reaction Ru(C2H5)Cp(CO)2* → Ru(C2H5)Cp(CO)* + CO* on Ru(10-15) precovered with 8.9 CO per nm², 1.69 nm² cell
functional: harmonic transition-state theory on r2SCAN+rVV10//rev-vdW-DF2
remark: the same calculation in rev-vdW-DF2 missed its lab check on clean surfaces' barriers; any barrier to entering the layer is left out; may be too fast, as any rise to the separated fragments isn't counted
base-10 logarithm of the reaction probability per incident gas molecule at 300 °C, if not blocked by the layer: 0.0

the reaction CH3OH* → CH3O* + H* on Mo(110) precovered with 10.7 O per nm², 1.12 nm² cell
functional: harmonic transition-state theory on RPBE//rev-vdW-DF2
remark: the layer has a lower arrangement that the search missed; any barrier to entering the layer is left out
base-10 logarithm of the reaction probability per incident gas molecule at 300 °C, if not blocked by the layer: -7.8

reaction N2H4* → 2 NH2* on Ir(211) precovered with 1.6 (MeCp) per nm², 1.82 nm² cell
functional: harmonic transition-state theory on rev-vdW-DF2
remark: this method missed its lab check on clean surfaces' barriers; any barrier to entering the layer is left out
base-10 logarithm of the reaction probability per incident gas molecule at 300 °C, if not blocked by the layer: 0.0